Computed values

elementary step Co(CO)3(NO)* → Co(CO)2(NO)* + CO* on CoAl(110) (Al/Co termination) precovered with 2.2 CH3CH(CH2)CH3 per nm², slab cell with a surface area of 0.91 nm² / harmonic transition-state theory on r2SCAN+rVV10//rev-vdW-DF2 (remark: the same calculation in rev-vdW-DF2 missed its lab check on clean surfaces' barriers; an adsorbed state may be short-lived; it may split as it lands; the saddle is mainly another motion than the bond's breaking; the slab's lower magnetic state isn't used; may be too fast, as any rise to the separated fragments isn't counted) / decadic logarithm of the forward rate coefficient in s⁻¹ at 200 °C 12.4 / decadic logarithm of the forward rate coefficient in s⁻¹ at 300 °C 12.5 / decadic logarithm of the forward rate coefficient in s⁻¹ at 400 °C 12.5
clean (111) surface of Pt, reaction AlMe2* → AlMe* + Me* (further dissociation; following AlMe3 → AlMe2* + Me*; the grafted Al is bonded to three Pt of the surface), in-plane supercell area 1.07 nm² / r2SCAN+rVV10 (remark: not checked against measurements; a ligand had already left the adsorbed group, unlike in the equation; its electronic state is in doubt; the starting fragment isn't quite the equation's; the starting surface has a lower form) / Ea from the start of the path 1.42 eV / activation energy of the reverse reaction 0.50 eV
La2Hf2O7 (amorphous), reaction Hf-O + H2O → Hf-OH + H-O of one molecule with one Hf-O bond, single representative site, bond length 2.27 Å, nearest neighbors 6 O for the attacked Hf and 2 Hf and 2 La for the leaving O, whose other bonds lie at 90°, 97° and 171° to the breaking bond / r2SCAN+rVV10 (remark: a learned potential made the glass; other bonds change too; the molecule falls apart with no barrier; the energy may include a settling of the glass) / ΔE_ZPE for the reaction (starting from the free gas and the empty glass) 0.12 eV
oxygen vacancy with an added nitrogen atom near the interface of orthorhombic HfO2(100) deposited on amorphous SiO2, orthorhombic HfO2 side, distance to interface 1 = 0.7 Å / HSE06 (remark: one site in one model; a lower state of another sort isn't counted; not checked against measurements) / defect passivation reaction energy, N2 molecule chemical-potential reference, exothermic negative, EF at midgap of orthorhombic HfO2 2.05 eV / passivation reaction energy (negative if exothermic) from NH3, releasing 3/2 H2 (Fermi level at mid-gap of orthorhombic HfO2) 3.16 eV
transition state in the aqueous oxidation of the Si-Si bond of SiH3-SiH3 (a cluster model of silicon) by H2SO5, 3 further explicit waters, etchant at 1 mol/L, its parts already together, one-step oxidation; at this point: 2 Si-O bonds form, Si-Si breaks, O-O breaks and 2 H transfers / ωB97M-V/SMD//B3LYP-D4 / partial charge on the leaving silicon from intrinsic atomic orbital analysis 0.35 e / Wiberg index for the partially formed Si-O bond 0.39
gaseous InF(NH2)2, name: diamidofluoroindium / G0W0@ωB97X-D3(BJ)//ωB97X-D3(BJ) (remark: not checked against measurements) / binding energy of occupied level 8 counted down from the HOMO, degenerate levels counted once 24.5 eV / binding energy of occupied level 9 counted down from the HOMO, degenerate levels counted once 25.1 eV / binding energy of occupied level 10 counted down from the HOMO, degenerate levels counted once 26.8 eV / binding energy of occupied level 11 counted down from the HOMO, degenerate levels counted once 34.1 eV
single niobium atom on the (110) face of tungsten / r2SCAN+rVV10 / d(ad–W), shortest, most stable site 2.53 Å / zad − z_top(clean) at the lowest-energy site 1.93 Å / atoms-in-molecules (AIM) charge at the lowest-energy site 0.40 e / adatom local spin magnetic moment, magnitude, by Hirshfeld analysis at the energetically most favorable site 0.00 μB
gaseous Fe(CO)2(NO)2, name: dicarbonyldinitrosyliron / G0W0@ωB97X-D3(BJ)//ωB97X-D3(BJ) (remark: not checked against measurements; spin-contaminated) / binding energy of occupied level 7 counted down from the HOMO, degenerate levels counted once 9.9 eV / binding energy of occupied level 8 counted down from the HOMO, degenerate levels counted once 10.3 eV / binding energy of occupied level 9 counted down from the HOMO, degenerate levels counted once 10.8 eV / binding energy of occupied level 10 counted down from the HOMO, degenerate levels counted once 15.2 eV / binding energy of occupied level 11 counted down from the HOMO, degenerate levels counted once 15.3 eV / binding energy of occupied level 12 counted down from the HOMO, degenerate levels counted once 15.4 eV
β-trisilicon tetranitride, substitutional Ge impurity at the Si site paired with interstitial H, net magnetization 1 μB (q = -2), 0 μB (q = -3), metastable geometry for q = -3 / HISS (remark: it has rearranged away from the named sites; one charge is never the lowest (negative U); the pair isn't bound at some charges; this method missed its lab check) / E(3-/2-) - E_VBM 6.44 eV / E_CBM - E(3-/2-) 0.19 eV
a-InGaZnO (In:Ga:Zn = 1:3:6), O atom (bonded to 1 Ga and 3 Zn; 3.43 Å from the defect) at an O vacancy (charge +2; the missing O was bonded to 1 In and 3 Zn; nearest metals Zn at 2.2 Å, Zn at 2.2 Å, Zn at 2.3 Å, In at 2.4 Å and Zn at 3.0 Å) / r2SCAN (remark: such values missed their lab check; a learned potential made the glass; includes a lasting rearrangement of the glass; the sign means little, as η is near 1) / oxygen-17 quadrupolar coupling C_Q -2.23 MHz / η (EFG) 0.94
tetragonal SrTiO3 [I4/mcm], Pd on Ti's site, net spin 0 μB at charge 0 and 1 μB at charge -1 / r2SCAN (remark: depends on the cell's size; may include a distortion of the host itself; such values missed their lab check) / relaxation energy in charge state 0, from the equilibrium geometry of charge state -1 1.03 eV / S (q = 0, from the q = -1 geometry) 20 / ħΩ (charge 0, 0/-1 configuration coordinate) 42 meV / ħΩ (charge -1, 0/-1 configuration coordinate) 43 meV / emission FWHM at 0 K for hole capture in charge state -1 0.55 eV
amorphous InZnO_x (In/Zn = 1/5), O atom (neighbours Zn at 1.91 Å (which has 4 O), Zn at 1.99 Å (5 O), In at 2.16 Å (6 O), In at 2.28 Å (5 O)), non-defective cell, melt-quench realization 5, spectrum broadened by 1 eV, photon energies calibrated using the experimental ZnO peak / r2SCAN with half a core hole (remark: such values missed their lab check; a learned potential made the glass) / rising-edge energy at 0.25 Mb in the O K-edge absorption spectrum 531.68 eV / intensity-weighted mean energy of the O K-edge absorption (528–548 eV) 538.81 eV / O K-edge XAS peak position (1st of 3 peaks) 533.3 eV / photon energy of O K-edge absorption peak 2 of 3 539.2 eV / E_peak (O K-edge absorption, peak 3 of 3) 541.5 eV
m-hafnium(IV) oxide, substitutional Ti impurity at the Hf site paired with a substitutional Zr impurity at the Hf site, charge -2, spin 1, about C1 symmetry, nucleus: Zr with 7 O at 1.96 to 2.31 Å, part of the defect, 3.91 Å from the atom with the most spin / r2SCAN on HSE06 geometries (remark: not checked against measurements) / e²qQ/h (⁹¹Zr) -33.5 MHz
amorphous In-Ga-Zn oxide (In:Ga:Zn = 2:3:1), Ga atom (neighbours O at 1.80, 1.84, 1.87 and 1.90 Å; nearest metal In at 3.04 Å; 4.0 Å from the defect) at an O vacancy with one H 2.3 Å away (charge 0; as H on metal; the missing O was bonded to 2 In and 1 Ga; the metals nearest to the vacant site are Ga at 1.6 Å, In at 1.9 Å, In at 3.3 Å, In at 3.4 Å and Ga at 3.6 Å) / HSE06 on r2SCAN geometries (remark: a learned potential made the glass; this form is never the stable one in HSE06) / s-channel spin population in the atom's projector augmented-wave sphere 0.002 electrons / p-orbital spin population in the atom's PAW sphere 0.002 electrons / spin-up minus spin-down d occupation in the atom's PAW sphere 0.001 electrons
a shorted capacitor of polar (Pca21) Hf0.5Zr0.5O2 (111) between Pt(111) electrodes, 8 cation planes thick, ordered alloy, fcc Pt strained to fit the film, abrupt single-domain model, polarization counted from cubic fluorite, at the interface that the polarization points away from / r2SCAN+rVV10 (remark: not checked against measurements; an electrode reconstructed) / distance along the interface normal from the film's last cations to the 1st electrode layer 3.01 Å / buckling of the interfacial electrode plane 0.18 Å / area-normalized Bader charge of the adjacent half-electrode 0.44 e/nm² / average Bader charge per O atom in the film's outermost O layer -1.21 e / maximum protrusion of film oxygen beyond the film's outermost cations 1.09 Å
amorphous InGaO_x (In/Ga = 1/5), O atom (bonded to 3 Ga; 3.76 Å from the defect) at interstitial H (charge +1; as a hydroxyl; nearest metals Ga at 2.5 Å, Ga at 2.6 Å, In at 2.7 Å, Ga at 3.2 Å and Ga at 3.4 Å) / r2SCAN (remark: such values missed their lab check; a learned potential made the glass; includes a lasting rearrangement of the glass) / oxygen-17 quadrupolar coupling C_Q 5.16 MHz / η (EFG) 0.59
alpha-quartz SiO2 [P3221], Cd on Si's site, charge -1, spin 1/2, about C1 symmetry, nucleus: Si with 4 O at 1.60 to 1.66 Å, 1.66 Å from the atom with the most spin / PBEsol on HSE06 geometries / Voronoi atomic spin population ρ -0.002 electrons
bixbyite diindium trioxide [Ia-3], substitutional Mg impurity at the In site paired with a substitutional Mo impurity at the In site, charge +1, spin 1/2, on the In site with 6 O at a mean 2.18 Å and the In site with 6 O at a mean 2.19 Å, about C1 symmetry, nucleus: In with 6 O at 2.12 to 2.29 Å, 3.34 Å from the atom with the most spin / DD-PBE0 on HSE06 geometries (remark: the isotropic part lacks core polarization) / ¹¹⁵In isotropic hyperfine constant 241 MHz / ¹¹⁵In anisotropic HF coupling A_aniso (A∥ = A_iso + 2A_aniso) 5.75 MHz
reaction TiF4(g) + 3/2 Si2H6(g) → TiSi2(s) + SiF4(g) + 9/2 H2(g) / rev-vdW-DF2 (remark: this method missed its lab check, putting depositions too far uphill) / electronic reaction energy ΔEr -1.70 eV / reaction Gibbs energy at 200 °C with all gaseous species at partial pressures of 1 bar -3.03 eV / reaction Gibbs energy at 300 °C with all gaseous species at partial pressures of 1 bar -3.28 eV / reaction Gibbs energy at 400 °C with all gaseous species at partial pressures of 1 bar -3.53 eV
reaction Ru(Me-amd)2(CO)2* → Ru(CH3NC(CH3)NCH2)(Me-amd)(CO)2* + H* on Ru(0001) precovered with 13.2 Al per nm², 1.59 nm² cell, Me-amd: N,N'-dimethylacetamidinate / harmonic transition-state theory on optB88-vdW//rev-vdW-DF2 (remark: the same calculation in rev-vdW-DF2 missed its lab check on clean surfaces' barriers; the barrier may be too high, as the path starts above the reactants' lowest state; the surface itself rearranges; the layer rearranges into a higher form than its reference, and a lower one may exist; the search may have missed a lower arrangement of the layer; may be too fast, as any rise to the separated fragments isn't counted) / decadic logarithm of the forward rate coefficient in s⁻¹ at 200 °C -8.8 / decadic logarithm of the forward rate coefficient in s⁻¹ at 300 °C -5.2 / decadic logarithm of the forward rate coefficient in s⁻¹ at 400 °C -2.5 / log10 of the reactive uptake coefficient per gas-surface collision at T = 300 °C -9.8
CH3NCH(ads) → CH3N(ads) + CH(ads) on Ni2Al3(10-11) with Al termination / rev-vdW-DF2 / C–N distance in the transition state, breaking bond 2.21 Å / magnitude of the imaginary frequency at the transition state in the rigid-slab approximation 283 cm⁻¹ / q_ads(TS), net Bader charge -2.91 e / zero-point energy correction to the forward activation energy -0.10 eV
N2* → 2 N* on NH-precovered Rh(211) (9.4 NH/nm²), slab cell with a surface area of 1.07 nm² / RPBE//rev-vdW-DF2 (remark: the layer rearranges into a higher form than its reference, and a lower one may exist; the barrier may be too high, as the path starts above the reactants' lowest state) / Ea of the reverse step, with the products adsorbed apart as the reference 0.73 eV
SiC (carborundum) [F-43m], B_i at the Si-terminated core of the Lomer dislocation, Burgers vector 1/2⟨110⟩, line along ⟨110⟩, glide plane (001), core structure: 5/7 ring, one defect per 12.3 Å of line / r2SCAN (remark: the crystal between the cell's cores is strongly sheared) / nearest-neighbour distance of B in the bulk, charge state +3 1.74 Å / Löwdin partial charge of B in the bulk for the +3 charge state 0.20 e
(-111)-oriented monoclinic ZrO2 after surface hydroxylation (4.5 × 10¹⁴ OH/cm² in bridging sites), surface Zr atom (bonded to 7 O, and to F of the adsorbate; 1.7 Å below the adsorbate-free surface's top heavy atom) beside intact adsorbed BF3, at a coverage of 0.75/nm² / r2SCAN ΔSCF on r2SCAN+rVV10 geometries (remark: its lab check passed, but had no case like this; its calibration, in a metal, may not carry over; a bond of the surface opens; less sure for a transition metal in a compound) / Zr 3d5/2 core ionization energy (relative to the vacuum level of the surface with no adsorbate, calibrated using one experimental peak) 186.44 eV
Mg diffusion along the Σ19 (331)[1-10] symmetric tilt grain boundary in fcc Al / r2SCAN (remark: this method missed its lab check) / sum of migration energy along [1-10] and any defect formation energy 1.08 eV / sum of migration energy along [11-6] and any defect formation energy 1.42 eV
β-gallium sesquioxide, substitutional Be impurity at the Ga site paired with a substitutional Hf impurity at the Ga site, charge +1, spin 1/2, on the Ga site with 4 O at a mean 1.84 Å and the Ga site with 6 O at a mean 2.00 Å, about C1 symmetry, nucleus: Hf with 6 O at 2.02 to 2.13 Å, part of the defect, 4.68 Å from the atom with the most spin / DD-PBE0 on HSE06 geometries / Voronoi atomic spin population ρ 0.000 electrons
amorphous Ta2O5 with 4.7 OH groups/nm², S atom (bonded to H and C, and to Ta of the surface) of intact adsorbed EtSH, at a coverage of 0.79/nm² / HSE06 ΔSCF on r2SCAN+rVV10 geometries (remark: not checked against measurements; one small patch, and a learned potential made the glass; the surface is metastable, as it has a lower form) / S 2p3/2 binding energy shift vs. S bound to H and C in gaseous EtSH -0.62 eV
GaMe3 adsorbed on GaN(10-10), with one F on each top Ga and one H on each top N, adsorbed as the whole molecule, 1.01 per square nanometre / r2SCAN+rVV10 (remark: not checked against measurements; at best metastable, as a reacted form is lower in r2SCAN+rVV10) / binding energy to the surface (negative if bound) -0.87 eV
AuSn [P63/mmc], (0001) cleavage, NiAs structure, interlayer spacing of 1.40 Å at the cleavage plane before separation, one face Sn-terminated and the other Au-terminated / PBEsol on rescaled r2SCAN geometries (remark: not checked against measurements; the clean faces are a reconstruction, which may need heat to form) / ideal work of separation to form two surfaces relaxed with (1×1) periodicity 1.465 J/m²
SiH2I2* → SiHI2* + H* on Si-terminated IrSi(011) (b < a < c) with 19.1 Ir nm⁻² preadsorbed, slab cell with a surface area of 1.57 nm² / rev-vdW-DF2 (remark: not checked against measurements; it may split as it lands; the surface itself rearranges; an adsorbed state may be short-lived) / reaction energy with each species adsorbed separately -1.90 eV
gaseous PH2(OH), name: hydroxyphosphine / binary-encounter-Bethe (BEB) theory on G0W0 levels//ωB97X-D3(BJ) (remark: not checked against measurements) / σ_ion (total, electron impact, 12 eV) 0.306 Å² / σ_ion (total, electron impact, 15 eV) 0.964 Å² / σ_ion (total, electron impact, 20 eV) 2.35 Å² / σ_ion (total, electron impact, 30 eV) 4.36 Å² / σ_ion (total, electron impact, 50 eV) 5.96 Å² / σ_ion (total, electron impact, 70 eV) 6.29 Å²
S-decorated O vacancy near the interface of amorphous HfO2 on amorphous InGaZn4O7, depth in a-HfO2 = 0.2 Å, relative to interface 1 / HSE06 (remark: one site in one model; the passivant doesn't stay bonded at the defect; the defect moves or rebonds away from this site; includes a wider rearrangement of the stack; an unsure charge correction; its depth differs with its charge; this method missed its lab check) / (+6/+4) charge transition level above the VBM of amorphous InGaZn4O7 2.19 eV